First-principles data

Crystal	Space group	Theory	Remark	Highest phonon wavenumber at q = 0 (without LO–TO splitting) [cm^-1]
ZnFr4P2	R-3m	PBEsol	without LO-TO splitting	405
Co6TaHf2Sc3	Cmmm	PBEsol	without LO-TO splitting	261
OsMo2Te4	P-1	PBEsol	without LO-TO splitting	289
Ba3GeO4	P4/mmm	MACE-MPA-0 (machine-learned potential)	without LO-TO splitting	491
Pd12Nb3Ti	P-3m1	PBEsol	without LO-TO splitting	226
ordered Cd0.2Hg0.8S	I-4	Stillinger-Weber (force field)	without LO-TO splitting	357
Co2FeNb2	Immm	SevenNet-l3i5 (machine-learned potential)	without LO-TO splitting	339
CaCsP	P4/nmm	PBEsol	without LO-TO splitting	244
RhNi3Y2B4C2	C222	MACE-MPA-0 (machine-learned potential)	without LO-TO splitting	1218
Zn5SnTe6	P3m1	SevenNet-l3i5 (machine-learned potential)	without LO-TO splitting	181
Ni2BeSi	P4/mmm	HSE06	without LO-TO splitting	442
ZnLi2SiTe4	I-4	r²SCAN	without LO-TO splitting	355
ScTiNb2Si2	Ima2	SevenNet-0 (machine-learned potential)	doubtful: it relaxed to a cell whose proportions differ from the given one's by over 8%; without LO-TO splitting	339
ZnFeSc4	P4/mmm	PBEsol	without LO-TO splitting	286
BaTeH6	C2	PBEsol	without LO-TO splitting	1670
In3Na	Pm-3m	PBEsol	without LO-TO splitting	176